Computed values

Formula, Space group, Functional, Remark, Computed energy gap [eV]
CsKMg2P2, P4mm, HSE, -, 2.26
Cs2RbF3, Immm, HSE, -, 7.28
LaPdGaGe2, I-4m2, HSE, -, 0.00
Sn3GeSe4, Pmn2_1, HSE, -, 0.48
In2AlAsSe3, Cm, r2SCAN+rVV10, -, 0.91
Ba3NpNb2O9, P-3m1, HSE, -, 0.00
ThPu2Se3, C2/m, HSE, -, 0.00
C8H15ClN2O, P-1, HSE, -, 5.36
TbPdSb, P6_3/mmc, HSE, 4f levels left out, 0.00
SrLaFeSnO6, Pc, HSE, -, 3.80
Na3Ag2Sn4, C2/m, r²SCAN, -, 0.00
Sr3Mn2PuO9, P-3m1, r2SCAN+U, -, 0.45